r²SCAN+rVV10 gives the etch step (*O)SiF3 + HF(g) + HF(g) → *OH + HF(g) + SiF4(g) (HF breaking the last Si-O back bond, with a second HF as the proton's relay; once the site has reacted with 2 HF; the site also has a dative bond to *NH2) on Si2N2O (amorphous, surface groups per nm²: 1.7 NH2, 3.4 OH, 3.4 NH) (at the Si that starts bonded to F at 1.64, F at 1.64, F at 1.67, N at 1.75 and O at 1.77 Å, whose 1.77 Å bond breaks, 1.18 nm² cell) (remark: one patch of a glass that a learned potential made; one site of one small amorphous model; the reference surface relaxed to a lower form; the relay never takes the proton; the surface is metastable, as it has a lower form) a ΔE_ZPE of the transition state vs. separated reactants of 0.10 eV.

r²SCAN+rVV10 gives the reaction Si-O + H2 → Si-H + H-O of one molecule with one Si-O bond in SiO2 glass of ordinary density modelled by the bond-switching method (at one 1.62 Å bond picked for a low transition state, with the attacked Si bonded to 4 O, and the leaving O to 2 Si at an angle of 122° to the bond) (remark: the glass is a bond-switching model; the attacked bond doesn't fully break) a zero-point energy correction to the transition-state energy relative to the free gas and the empty glass of 0.11 eV and a ΔE_ZPE for the reaction (starting from the free gas and the empty glass) of 0.27 eV.

r²SCAN+rVV10 gives the reaction Hf-N + H2 → Hf-H + H-N of one molecule with one Hf-N bond in non-crystalline Hf2Si2O5N2 (at one 2.05 Å bond picked for a low transition state, with the attacked Hf bonded to 4 O and 1 N, and the leaving N to 1 Si and 2 Hf at angles of 99° and 122° to the bond) (remark: a learned potential made the glass; the attacked bond doesn't fully break) a zero-point energy correction to the transition-state energy relative to the free gas and the empty glass of 0.15 eV.

r²SCAN+rVV10 gives the reaction La-O + H2 → La-H + H-O of one molecule with one La-O bond in amorphous La2O3 (at one 2.44 Å bond picked for a low transition state, with the attacked La bonded to 6 O, and the leaving O to 4 La at angles of 90°, 119° and 137° to the bond) (remark: a learned potential made the glass; the attacked bond doesn't fully break) a zero-point energy correction to the transition-state energy relative to the free gas and the empty glass of 0.10 eV.

r²SCAN+rVV10 predicts that the reaction Ge-Ge + HCl → Ge-Cl + H-Ge of one molecule with one Ge-Ge bond in non-crystalline GeSe (at one 2.6 Å bond picked for a low transition state, with the attacked Ge bonded to 3 Se and 1 Ge, and the leaving Ge to 2 Se and 1 Ge at angles of 92° and 93° to the bond) (remark: a learned potential made the glass; the highest of 2 saddles; the attacked bond doesn't fully break) has a zero-point energy correction to the transition-state energy relative to the free gas and the empty glass of -0.02 eV.

r²SCAN+rVV10 gives the etch step (*N)3Si(NH2) + HF(g) + NH3(g) → (*N)3SiF + NH3(g) + NH3(g) (HF replacing NH2, with NH3 as the proton's relay) on NH2/NH-terminated a-Si3N4 (4.3 NH2 nm⁻², 4.3 NH nm⁻²) (at the Si that starts bonded to N at 1.73, N at 1.73, N at 1.79 and N at 1.79 Å, whose 1.73 Å bond breaks, 1.16 nm² cell) (remark: one patch of a glass that a learned potential made; one site of one small amorphous model; the surface is metastable, as it has a lower form) a ΔE_ZPE of the transition state vs. separated reactants of 0.22 eV.

r²SCAN+rVV10 predicts that the reaction Si-O + HBr → Si-Br + H-O of one molecule with one Si-O bond in organosilicate glass (SiCOH) with one methyl group to three Si (modelled as Si30C10O55H30) (at one 1.61 Å bond picked as typical, with the attacked Si bonded to 4 O, and the leaving O to 2 Si at an angle of 138° to the bond) (remark: the glass is a bond-switching model; rough, as the saddle's unstable mode wasn't resolved) has a zero-point energy correction to the transition-state energy relative to the free gas and the empty glass of 0.13 eV.

r²SCAN+rVV10 predicts that the reaction Si-N + CH3OH → Si-OCH3 + H-N of one molecule with one Si-N bond in amorphous SiOCN with 11% H (modelled as Si40O40N18C10H14) (at one 1.72 Å bond picked for a low transition state, with the attacked Si bonded to 1 O and 3 N, and the leaving N to 1 H and 2 Si at angles of 116° and 116° to the bond) (remark: the glass is a bond-switching model; the attacked bond doesn't fully break) has a zero-point energy correction to the transition-state energy relative to the free gas and the empty glass of -0.05 eV and a ΔE_ZPE for the reaction (starting from the free gas and the empty glass) of 0.10 eV.

r²SCAN+rVV10 predicts that the reaction In-O + H2 → In-H + H-O of one molecule with one In-O bond in non-crystalline InGaZnO4 (at one 2.09 Å bond picked for a low transition state, with the attacked In bonded to 5 O, and the leaving O to 1 Zn and 2 In at angles of 93° and 132° to the bond) (remark: a learned potential made the glass; other bonds change too; reducing the cations instead may be far more favourable; includes a lasting rearrangement of the glass) has a zero-point energy correction to the transition-state energy relative to the free gas and the empty glass of 0.11 eV and a ΔE_ZPE for the reaction (starting from the free gas and the empty glass) of 0.20 eV.

r²SCAN+rVV10 gives the reaction Nb-O + H2S → Nb-SH + H-O of one molecule with one Nb-O bond in non-crystalline Nb2O5 (at one 1.94 Å bond picked as typical, with the attacked Nb bonded to 7 O, and the leaving O to 2 Nb at an angle of 166° to the bond) (remark: a learned potential made the glass; other bonds change too; the attacked bond doesn't fully break) a zero-point energy correction to the transition-state energy relative to the free gas and the empty glass of 0.04 eV and a ΔE_ZPE for the reaction (starting from the free gas and the empty glass) of 0.18 eV.